With TASK, we obtain for BeZnSe2 (P3m1) (sheared by +4.5% between the [1-100] and [0001] axes) a calculated band gap of 3.8 eV.
With PBE0@PBE, we obtain for In4SeS3 (P3m1) a calculated band gap of 2.0 eV.